DFT results

## CuAl7 (Fm-3m)
r²SCAN results
formation energy per atom: -0.01 eV/atom

## Sb2O2(CO3) (Cm)
r²SCAN+rVV10 results
formation energy per atom: -1.38 eV/atom

## HfZr6Rh2 (C2/m)
r²SCAN results
formation energy per atom: -0.37 eV/atom

## Nd4Ni3O8 (I4/mmm)
r²SCAN+U results
formation energy per atom: -2.67 eV/atom

## LaIrCu (Imma)
r²SCAN results
formation energy per atom: -0.50 eV/atom

## K6O3F (P21/m)
r²SCAN results
formation energy per atom: -1.43 eV/atom

## NaLiSn2I6 (R3)
r²SCAN+rVV10 results
formation energy per atom: -0.85 eV/atom

## RbLiPb2I6 (R3)
r²SCAN+rVV10 results
formation energy per atom: -1.01 eV/atom